DFT results

| formula | space group | system | theory | remark | result | lab value |
|---|---|---|---|---|---|---|
| monoclinic DyTaO4 (dysprosium orthotantalate) | C2/c, monoclinic | - | DFT-HSE06 | - | largest eigenvalue of the κ_l tensor at 300 K (HSE06 + BTE) 6.77 W/mK | - |
| Tm3Au3Sb4 | I-43d | - | DFT-HSE06 | - | largest eigenvalue of the κ_l tensor at 300 K (HSE06 + BTE) 1.29 W/mK | - |
| orthorhombic strontium niobium oxide SrNb8O14 | Pbam, orthorhombic | temperature: 300 | DFT-HSE06 | - | largest eigenvalue of the κ_l tensor at 300 K (HSE06 + BTE) 5.14 W/mK; average isotopically pure lattice thermal conductivity at 300 K (BTE, HSE06) 3.78 W/mK; 4ph share of the total scattering rate of heat-carrying phonons at 300 K (HSE06 phonon BTE) 10.3 %; MFP below which phonons contribute 50% of κ_lat at 300 K (HSE06, BTE) 20.0 nm; κ_L along a at 300 K (HSE06, BTE) 2.81 W/mK; b-axis lattice thermal conductivity at 300 K (HSE06, phonon BTE) 3.29 W/mK | - |
| cubic Zn4OS3 | P-43m, cubic | - | DFT-HSE06 | - | largest eigenvalue of the κ_l tensor at 300 K (HSE06 + BTE) 21.12 W/mK | - |
| monoclinic ruthenium iridium telluride RuIr2Te6 | C2/m, monoclinic | temperature: 300 | DFT-HSE06 | without scattering by electrons; metallic, and in good metals electrons carry most of the heat; the lattice part leaves out scattering by electrons, so may be too high | largest eigenvalue of the κ_l tensor at 300 K (HSE06 + BTE) 30.01 W/mK; average isotopically pure lattice thermal conductivity at 300 K (BTE, HSE06) 18.43 W/mK; κ_L along a at 300 K (HSE06, BTE) 12.26 W/mK; b-axis lattice thermal conductivity at 300 K (HSE06, phonon BTE) 30.01 W/mK; HSE06 κ_ph(300 K) along the crystallographic c axis from the Peierls–Boltzmann equation 9.48 W/mK | - |
| monoclinic gallium aluminum nitride GaAl2N3 | Cm, monoclinic | - | DFT-HSE06 | - | largest eigenvalue of the κ_l tensor at 300 K (HSE06 + BTE) 155.00 W/mK; ratio of polycrystalline to single-crystal lattice thermal conductivity for 50 nm grains at 300 K in HSE06 19 % | - |
| orthorhombic TiGeTe4 | Cmc21, orthorhombic | temperature: 300 | HSE06+D3 | - | largest eigenvalue of the κ_l tensor at 300 K (HSE06 + BTE) 7.41 W/mK; average isotopically pure lattice thermal conductivity at 300 K (BTE, HSE06) 4.23 W/mK; 4ph share of the total scattering rate of heat-carrying phonons at 300 K (HSE06 phonon BTE) 6.0 %; MFP below which phonons contribute 50% of κ_lat at 300 K (HSE06, BTE) 37.5 nm; κ_L along a at 300 K (HSE06, BTE) 7.41 W/mK; b-axis lattice thermal conductivity at 300 K (HSE06, phonon BTE) 1.65 W/mK | - |
| CdInPSe | Pmn21 | temperature: 300 | DFT-HSE06 | - | largest eigenvalue of the κ_l tensor at 300 K (HSE06 + BTE) 10.81 W/mK; average isotopically pure lattice thermal conductivity at 300 K (BTE, HSE06) 9.34 W/mK; 4ph share of the total scattering rate of heat-carrying phonons at 300 K (HSE06 phonon BTE) 17.0 %; MFP below which phonons contribute 50% of κ_lat at 300 K (HSE06, BTE) 240.9 nm; κ_L along a at 300 K (HSE06, BTE) 10.81 W/mK; b-axis lattice thermal conductivity at 300 K (HSE06, phonon BTE) 7.65 W/mK | - |
| tetragonal strontium titanium nitride SrTiN2 | P4/nmm, tetragonal | temperature: 300 | DFT-HSE06 | - | largest eigenvalue of the κ_l tensor at 300 K (HSE06 + BTE) 11.39 W/mK; average isotopically pure lattice thermal conductivity at 300 K (BTE, HSE06) 10.73 W/mK; 4ph share of the total scattering rate of heat-carrying phonons at 300 K (HSE06 phonon BTE) 6.2 %; MFP below which phonons contribute 50% of κ_lat at 300 K (HSE06, BTE) 26.2 nm; κ_L along a at 300 K (HSE06, BTE) 11.39 W/mK; b-axis lattice thermal conductivity at 300 K (HSE06, phonon BTE) 11.39 W/mK | - |
| α-elemental boron | - | temperature: 300 | DFT-HSE06 | - | largest eigenvalue of the κ_l tensor at 300 K (HSE06 + BTE) 195.85 W/mK; average isotopically pure lattice thermal conductivity at 300 K (BTE, HSE06) 163.49 W/mK; 4ph share of the total scattering rate of heat-carrying phonons at 300 K (HSE06 phonon BTE) 1.2 %; MFP below which phonons contribute 50% of κ_lat at 300 K (HSE06, BTE) 309.5 nm; κ_L along a at 300 K (HSE06, BTE) 107.80 W/mK; b-axis lattice thermal conductivity at 300 K (HSE06, phonon BTE) 107.80 W/mK | B (β, R-3m): thermal conductivity = 0.27 W/(cm K), or 27 W/(m K) (single crystal, 290 K, averaged over crystal directions) |
| Ca2In2S5 | P-3m1 | temperature: 300 | HSE06+D3 | - | largest eigenvalue of the κ_l tensor at 300 K (HSE06 + BTE) 11.16 W/mK; average isotopically pure lattice thermal conductivity at 300 K (BTE, HSE06) 8.23 W/mK; 4ph share of the total scattering rate of heat-carrying phonons at 300 K (HSE06 phonon BTE) 11.8 %; MFP below which phonons contribute 50% of κ_lat at 300 K (HSE06, BTE) 40.6 nm; κ_L along a at 300 K (HSE06, BTE) 11.16 W/mK; b-axis lattice thermal conductivity at 300 K (HSE06, phonon BTE) 11.16 W/mK | - |
| hexagonal barium calcium yttrium oxide BaCa2Y6O12 | P-6, hexagonal | - | DFT-HSE06 | - | largest eigenvalue of the κ_l tensor at 300 K (HSE06 + BTE) 5.01 W/mK | - |
| rhombohedral calcium platinum oxide Ca4PtO6 | R-3c, rhombohedral | - | DFT-HSE06 | - | largest eigenvalue of the κ_l tensor at 300 K (HSE06 + BTE) 4.95 W/mK | - |
| LiBeP | P4/nmm | - | DFT-HSE06 | - | largest eigenvalue of the κ_l tensor at 300 K (HSE06 + BTE) 11.30 W/mK | - |
| tetragonal Al4GeSb2Te | I-42m, tetragonal | temperature: 300 | HSE06+D3 | - | largest eigenvalue of the κ_l tensor at 300 K (HSE06 + BTE) 31.32 W/mK; average isotopically pure lattice thermal conductivity at 300 K (BTE, HSE06) 31.64 W/mK; 4ph share of the total scattering rate of heat-carrying phonons at 300 K (HSE06 phonon BTE) 12.6 %; MFP below which phonons contribute 50% of κ_lat at 300 K (HSE06, BTE) 460.8 nm; κ_L along a at 300 K (HSE06, BTE) 31.32 W/mK; b-axis lattice thermal conductivity at 300 K (HSE06, phonon BTE) 31.32 W/mK | - |
| ZrGeO3 | R-3 | temperature: 300 | HSE06+D3 | - | largest eigenvalue of the κ_l tensor at 300 K (HSE06 + BTE) 7.84 W/mK; average isotopically pure lattice thermal conductivity at 300 K (BTE, HSE06) 5.98 W/mK; 4ph share of the total scattering rate of heat-carrying phonons at 300 K (HSE06 phonon BTE) 6.2 %; MFP below which phonons contribute 50% of κ_lat at 300 K (HSE06, BTE) 45.0 nm; κ_L along a at 300 K (HSE06, BTE) 7.84 W/mK; b-axis lattice thermal conductivity at 300 K (HSE06, phonon BTE) 7.84 W/mK | - |
| GaAlN2 | Pna21 | temperature: 300 | DFT-HSE06 | - | largest eigenvalue of the κ_l tensor at 300 K (HSE06 + BTE) 112.69 W/mK; average isotopically pure lattice thermal conductivity at 300 K (BTE, HSE06) 116.70 W/mK; 4ph share of the total scattering rate of heat-carrying phonons at 300 K (HSE06 phonon BTE) 1.9 %; MFP below which phonons contribute 50% of κ_lat at 300 K (HSE06, BTE) 814.2 nm; κ_L along a at 300 K (HSE06, BTE) 111.40 W/mK; b-axis lattice thermal conductivity at 300 K (HSE06, phonon BTE) 112.17 W/mK | - |
| high-pressure clinoenstatite (magnesium metasilicate) | C2/c, monoclinic | temperature: 300 | DFT-HSE06 | - | largest eigenvalue of the κ_l tensor at 300 K (HSE06 + BTE) 16.38 W/mK; average isotopically pure lattice thermal conductivity at 300 K (BTE, HSE06) 10.65 W/mK; 4ph share of the total scattering rate of heat-carrying phonons at 300 K (HSE06 phonon BTE) 8.8 %; MFP below which phonons contribute 50% of κ_lat at 300 K (HSE06, BTE) 33.3 nm; κ_L along a at 300 K (HSE06, BTE) 8.82 W/mK; b-axis lattice thermal conductivity at 300 K (HSE06, phonon BTE) 7.72 W/mK | MgSiO3 (enstatite, Pbca): thermal conductivity = 4.34 W/(m K) (293 K) |
| monoclinic tin vanadium oxide SnV3O9 | Cc, monoclinic | temperature: 300 | DFT-HSE06 | without scattering by spins | largest eigenvalue of the κ_l tensor at 300 K (HSE06 + BTE) 5.37 W/mK; average isotopically pure lattice thermal conductivity at 300 K (BTE, HSE06) 4.60 W/mK; κ_L along a at 300 K (HSE06, BTE) 5.37 W/mK; b-axis lattice thermal conductivity at 300 K (HSE06, phonon BTE) 4.91 W/mK; HSE06 κ_ph(300 K) along the crystallographic c axis from the Peierls–Boltzmann equation 3.49 W/mK | - |
| monoclinic sodium molybdenum nitride Na3MoN3 | Cc, monoclinic | - | DFT-HSE06 | - | largest eigenvalue of the κ_l tensor at 300 K (HSE06 + BTE) 1.94 W/mK | - |
| tetragonal copper beryllium gallium selenide CuBe2GaSe4 | I-42m, tetragonal | - | DFT-HSE06 | - | largest eigenvalue of the κ_l tensor at 300 K (HSE06 + BTE) 17.30 W/mK | - |
| wurtzite magnesium telluride | - | temperature: 300 | DFT-HSE06 | - | largest eigenvalue of the κ_l tensor at 300 K (HSE06 + BTE) 17.28 W/mK; average isotopically pure lattice thermal conductivity at 300 K (BTE, HSE06) 16.00 W/mK; 4ph share of the total scattering rate of heat-carrying phonons at 300 K (HSE06 phonon BTE) 20.1 %; MFP below which phonons contribute 50% of κ_lat at 300 K (HSE06, BTE) 128.8 nm; κ_L along a at 300 K (HSE06, BTE) 14.26 W/mK; b-axis lattice thermal conductivity at 300 K (HSE06, phonon BTE) 14.26 W/mK | - |
| Mg4HgS5 | R3m | - | DFT-HSE06 | - | largest eigenvalue of the κ_l tensor at 300 K (HSE06 + BTE) 10.69 W/mK; HSE06 isotope effect P = κ_pure/κ_nat − 1 on the lattice thermal conductivity at 300 K 4.21 % | - |
| cubic AlSb (aluminium antimonide) | F-43m, cubic | temperature: 300 | DFT-HSE06 | - | largest eigenvalue of the κ_l tensor at 300 K (HSE06 + BTE) 60.61 W/mK; average isotopically pure lattice thermal conductivity at 300 K (BTE, HSE06) 63.87 W/mK; 4ph share of the total scattering rate of heat-carrying phonons at 300 K (HSE06 phonon BTE) 22.7 %; MFP below which phonons contribute 50% of κ_lat at 300 K (HSE06, BTE) 340.2 nm; κ_L along a at 300 K (HSE06, BTE) 60.61 W/mK; b-axis lattice thermal conductivity at 300 K (HSE06, phonon BTE) 60.61 W/mK | thermal conductivity = 0.57 W/(cm K) (300 K, lattice part) |